{"compound": "tin ditelluride (SnTe₂)", "space_group": "Pa3̄, cubic", "system": "(110) surface, 5.3 Å thin film", "method": "GGA-PBEsol", "electron affinity (EA) [eV]": 3.9}
{"compound": "zinc-blende SiGe", "space_group": "F-43m", "method": "vdW-DF2", "calculated max. energy gap near EF [eV]": 0.793, "calculated energy of the lowest unoccupied state relative to the highest occupied state [eV]": 0.793, "measured": "Si0.5Ge0.5 (alloy, amorphous): optical gap 1.45 eV (film, hydrogenated a-Si,Ge:H, about 50 at.% Ge, glow discharge, Tauc plot)"}